Calculated properties

1. Y2Sc2InN5 (R3m): SevenNet-l3i5 (machine-learned potential) B0 181 GPa
2. ordered Mg0.8Hg0.2Te (Imm2): DFT-LDA (remark: doubtful: the cell isn't fully relaxed) B0 38 GPa
3. Zn2PbGeO6 (R3): GGA-PBEsol heat of formation -1.37 eV per atom
4. ordered W0.5Mo0.5O3 (Pmma), (100) in-plane biaxial strain of +1%: GGA-PBE ΔE vs. the undeformed cell 2.620 meV atom⁻¹, average in-plane normal stress (+ tensile, − compressive) 3.207 GPa